| compound | space group | case | functional | remark | surface energy [J/m²] |
|---|---|---|---|---|---|
| Th2Ge(001) slab | I4/mcm | - | r²SCAN+rVV10 | - | 1.55 |
| Ni3RhSi4(001) slab | Pm | non-spin-polarized | r2SCAN | - | 1.95 |
| Ag2MgGeO4(123) slab | I-4 | - | r2SCAN | may be polar | 0.99 |
| TbFeAl(111) slab | Amm2 | - | r2SCAN | - | 1.49 |
| MgFeIr(013) slab | Imma | - | r2SCAN | - | 1.87 |
| U2ScNi9(01-18) slab | R3m | - | r2SCAN | - | 2.04 |
| Ca16Ge15SiO48(001) slab | P-1 | - | r2SCAN | - | 1.36 |
| K4(CO3)2·3H2O(11-1) slab | C2/c | - | r2SCAN | - | 0.37 |
| Mn5Co3(100) slab | Im-3m | - | r2SCAN | - | 2.20 |
| vysotskite (palladium sulfide) | - | (111) facet | r2SCAN | - | 0.97 |
| indium(III) chloride(011) slab | Cmcm | - | r2SCAN | - | 0.13 |
| Ag8Ga7AlSe8S8(101) slab | P1 | - | r2SCAN | - | 0.41 |